Computed values

compound	symmetry	theory	result
orthorhombic Cd₃SeTe₂	C222, No. 21	DFT (PBE)	volume per atom 30 A^3/atom
monoclinic ordered Ge₀.₅Si₂.₅N₄	Pm, No. 6	DFT (PBEsol)	minimum first-shell distance around N 1.724 Å; longest N bond length in the first coordination shell 1.844 Å